Computed values

compound & symmetry & case & method & remark & γ$_{surf}$ [J m⁻²] \\
\hline
(110) monoclinic chromium iron antimonide CrFeSb$_{4}$ surface & P2/m & 8.3 Å thick layer & r2SCAN & - & 0.6 \\
Nb4ZnSnC2 & P-6m2 & (11-20) surface, 6.3 Å film & HSE06 & doubtful: it includes the strain energy of another functional's geometry & 2.3 \\
(10-11) trigonal Ba$_{2}$SeH$_{2}$ surface & P-3m1 & 10.4 Å thick layer & HSE06 & - & 0.6 \\
(001) monoclinic bismuth gallium oxide BiGaO$_{3}$ surface & P2$_{1}$/c & 3.8 Å thick layer & vdW-DF-C09 & doubtful: it includes the strain energy of another functional's geometry & 0.7 \\
Zr3PtPd2Al3 & P-62m & (10-10) surface, 17.9 Å film & LDA & doubtful: it includes the strain energy of another functional's geometry & 2.1 \\
(110) tetragonal vanadium tungsten silicide VW$_{2}$Si$_{6}$ surface & I4/mmm & 6.7 Å thick layer & r2SCAN+SOC & - & 2.3 \\
Sc3ZnGa3Ge2 & P-62m & (10-10) surface, 11.8 Å film & PET-OMat-S (machine-learned potential) & - & 0.9 \\
(101) tetragonal zirconium copper arsenide Zr$_{4}$CuAs surface & P4/mcc & 8.3 Å thick layer & MACE-MPA-0 (machine-learned potential) & - & 1.5 \\
(11-20) rhombohedral rubidium scandium telluride RbScTe$_{2}$ surface & R-3m & 8.5 Å thick layer & HSE06 & - & 0.3 \\
NaBeSb & P63/mmc & (11-20) surface, 8.3 Å film & PBEsol & - & 0.8 \\
(10-10) hexagonal InAl$_{2}$P$_{2}$As surface & P6$_{3}$mc & 6.9 Å thick layer & HSE06 & - & 0.6 \\
(100) tetragonal barium silver germanide BaAg$_{2}$Ge$_{2}$ surface & I4/mmm & 4.6 Å thick layer & PET-OMat-S (machine-learned potential) & - & 0.7 \\